We ran PBEsol (partly with r2SCAN force constants) + T-matrix and Boltzmann transport on a Fe interstitial in cubic diamond (C) (q = -1, S = 1/2, no scattering by free electrons or holes) (remark: the same calculation in r2SCAN missed its lab check on dopants that give free carriers; leaves out scattering by the defect's spin or reorientation; rough, as it's largely extrapolated to long waves; rough, as its spin state depends on the k-points; sensitive to a small gap between the defect's levels) and found that its lattice part of the thermal conductivity at room temperature with 1 × 10²¹ defects per cm³ is 79.0 W/(m·K). We ran rev-vdW-DF2 on the reaction Rh(Me-amd)* + H* → Rh* + HMe-amd* on Rh(111) (HMe-amd: N,N'-dimethylacetamidine, Me-amd: N,N'-dimethylacetamidinate) (remark: the saddle is only one stage's, and another may be higher; DFT didn't follow the whole path) and found that its length of the breaking Rh-N bond in the transition state is 2.03 angstrom, its N-H bond length in the transition state (forming bond) is 1.65 angstrom, its abs(ν_imag) at the TS, rigid slab is 604 1/cm, its Bader charge on the adsorbate in the transition state (net) is 0.04 e and its ZPE(TS) − ZPE(reactant state) is -0.06 eV. We ran HSE06 ΔSCF on r2SCAN+rVV10 geometries on a surface Si atom (bonded to 4 N; 2.9 Å below the surface's top heavy atom; one of 6 alike) of β-Si3N4(10-10) with 4.5 NH2 and 4.5 NH per nm² (remark: its lab check passed, but had no case like this) and found that its Si 2p3/2 binding energy (referenced to the vacuum level, calibrated to one measured line) is 105.59 eV. When a Cl atom (bonded to Mo, and to 2 Co of the surface; one of 2 alike) of intact adsorbed MoCl5 on bare Co(0001) (coverage 1.19 per nm²) is calculated with r2SCAN+rVV10 (remark: at best metastable, as a reacted form is lower), the bond distance R(Cl–Mo) is 2.57 angstrom, the d_min(Cl_ads–Co_surf) is 2.33 angstrom, the Cl-Co bond length to surface (max) is 2.52 angstrom and the perpendicular height above the outermost heavy atom of the adsorbate-free substrate is 2.2 angstrom. When a free pair of neutral oxygen and chromium atoms (lowest-energy electronic solution found, head-on encounter, energy as E_CM) is calculated with scalar-relativistic PBE0 (remark: not checked against measurements), the distance of closest approach at 1 eV is 1.242 angstrom, the distance of closest approach at 3 eV is 1.197 angstrom, the distance of closest approach at 10 eV is 1.087 angstrom, the distance of closest approach at 30 eV is 0.926 angstrom, the distance of closest approach at 100 eV is 0.724 angstrom and the distance of closest approach at 300 eV is 0.553 angstrom. We ran ωB97M-V/SMD//B3LYP-D4 on the first transition state in the aqueous cleavage of the B-O bond of B(OH)2-OSi(OH)3 (a cluster model of borosilicate glass) by acid hydrolysis with H3O⁺ (no further explicit waters, etchant at 1 mol/L, associative path; at this point: B-O forms) and found that its B-O WBO (bond to leaving group) is 0.67, its IAO charge on the central B atom is 0.97 e, its leaving O atom charge (IAO) is -0.69 e and its Wiberg bond index (WBI) for the incipient B–O bond is 0.28. We ran DFT (r2SCAN) on a Zn atom (neighbours O at 1.86, 1.88 and 1.91 Å; nearest metal Ga at 3.06 Å; 4.62 Å from the defect) at an O vacancy (charge +1; the missing O was bonded to 1 Ga and 2 Zn; nearest metals Ga at 1.8 Å, Zn at 2.6 Å, Zn at 2.8 Å, In at 3.0 Å and Ga at 3.7 Å) in a-InGaZnO₄ at a low density of 4.75 g/cm³ (remark: a learned potential made the glass; this form is never the stable one in HSE06) and found that its s contribution to the local spin moment in the PAW sphere is 0.004 electrons, its n_p↑ − n_p↓ within the atomic PAW sphere is 0.003 electrons and its on-site d spin population (PAW sphere) is 0.001 electrons. When hexagonal InNbS₂ (P-6m2, #187) is calculated with RPBE + Boltzmann transport with electron-phonon scattering (remark: the same calculation in r2SCAN missed its lab check on Hall coefficients for a constant mean free path), the low-field ordinary Hall constant at 295 K for a field applied along the a direction (positive if hole-like) is 5.15 ×10⁻¹⁰ m³/C, the low-field ordinary R_H (295 K, H ∥ c) is 0.516 ×10⁻¹⁰ m³/C, the low-field ordinary Hall constant at 295 K, averaged over field directions (positive if hole-like) is 3.60 ×10⁻¹⁰ m³/C and the 295 K Hall mobility calculated from directional means (phonon scattering only) is 6.4 cm²/Vs.